Crystal & Symmetry & Theory & V/N [A^3/atom] \\
\hline
D0a Cu3Al & - & EAM (force field) & 12 \\
monoclinic Hf2VSe6 & C2/m, monoclinic & PBE+D3(BJ) & 22 \\